Formula	System	Functional	Remark	Result
heavily doped Si (Fd-3m) with Sb substituting for 1.56% of the host atoms (7.7×10²⁰ cm⁻³)	periodic dopants in charge state q = 0, undoped lattice parameters from r2SCAN, w/o SOC	LAK on r2SCAN geometries	the same calculation in HSE06 missed its lab check	calculated energy gap change of the dopant-free host with an equal number of excess electrons in a homogeneous neutralizing background -0.004 eV; optical effective mass of the undoped host with the same number of electrons added in a jellium background 0.375 m_0; Drude plasma frequency of the pristine host with the same electron concentration and a uniform compensating background 1.69 eV
MoO2Br2 + Si2H6 → Mo(SiH3O)2Br2 (addition, gas phase)	-	PW6B95-D3(BJ)//ωB97X-D3(BJ)	not checked against measurements	enthalpy change from reactants to products at 298 K -177.3 kJ/mol